Calculated properties

thallium neodymium yttrium telluride (Tl₃Nd₂YTe₆) (C2/m); r2SCAN+rVV10 shifted to the HSE06 gap; refractive index at long wavelengths 3.00; electronic permittivity 8.97; refractive index at 589 nm 3.53; birefringence at long wavelengths 0.035; birefringence at 589 nm 0.030; onset of direct absorption at 1 per μm 2.23 eV